[r²SCAN] CuNCO [Cm], +1.2% uniaxial strain along [010] (remark: doubtful): hole eff. mass (directional harmonic avg.) = 3.527 m_0
[r²SCAN+D3(BJ)] ScSbSe3 [P2_1/m], +1.6% biaxial strain parallel to (001), zero out-of-plane strain: hole eff. mass (directional harmonic avg.) = 0.605 m_0, total energy per atom referenced to zero strain = 4.441 meV per atom, mean biaxial stress (tension positive) = 1.632 GPa
[vdW-DF] hexagonal SrNiO3 [P63/mmc], at 6 GPa: hole eff. mass (directional harmonic avg.) = 3.500 m_0
[r²SCAN] Cu6V2S4TeSe3 [Cm], +0.5% biaxial strain in the (001) plane: hole eff. mass (directional harmonic avg.) = 0.576 m_0, total energy per atom referenced to zero strain = 0.163 meV per atom, mean biaxial stress (tension positive) = 0.373 GPa
[r²SCAN] La2STeH2 [P-3m1], ε_[1-100] = +3%, uniaxial: hole eff. mass (directional harmonic avg.) = 0.761 m_0, total energy per atom referenced to zero strain = 6.580 meV per atom, tension-positive uniaxial stress = 3.395 GPa
[WC] calcium fluorotitanate [Fm-3m] (remark: doubtful): hole eff. mass (directional harmonic avg.) = 4.773 m_0
[rev-vdW-DF2] PbZrO3 [Pbam] (remark: doubtful): hole eff. mass (directional harmonic avg.) = 0.652 m_0
[r²SCAN] Cs2PbHgCl6 [Fm-3m], uniaxially strained by -3.6% along [111], zero transverse strain: hole eff. mass (directional harmonic avg.) = 0.460 m_0, total energy per atom referenced to zero strain = 6.290 meV per atom, tension-positive uniaxial stress = -1.573 GPa
[rSCAN] potassium azide [R-3m]: hole eff. mass (directional harmonic avg.) = 2.249 m_0
[rev-vdW-DF2] AsFCl2 [Cm]: hole eff. mass (directional harmonic avg.) = 1.670 m_0, arithmetic mean of the Voigt and Reuss shear moduli = 4.90 GPa, modulus of elasticity (Hill average) = 12.42 GPa, Hill-averaged Poisson ratio = 0.268
[MS1] Sr2Ca2Sb2Te [I4/mmm]: hole eff. mass (directional harmonic avg.) = 0.311 m_0
[GGA-PBEsol] Lu2Cu2SrPbS6 [Amm2]: hole eff. mass (directional harmonic avg.) = 1.150 m_0
[GGA-PBEsol] Ag3PSe4 [Pmn21], +1.6% biaxial strain in the (100) plane: hole eff. mass (directional harmonic avg.) = 0.765 m_0, total energy per atom referenced to zero strain = 2.934 meV per atom, mean biaxial stress (tension positive) = 1.279 GPa
[LDA] BaRhO6I [P312], at 5 gigapascals: hole eff. mass (directional harmonic avg.) = 4.000 m_0
[rVV10] C10HgMn2O10 [P-1], at 4.5 GPa: hole eff. mass (directional harmonic avg.) = 2.917 m_0
[r²SCAN] ordered Sn0.5Ge0.5O2 [Cmmm], biaxial ε∥ = +2.4%, (100) plane: hole eff. mass (directional harmonic avg.) = 1.477 m_0, total energy per atom referenced to zero strain = 18.55 meV per atom, mean biaxial stress (tension positive) = 11.53 GPa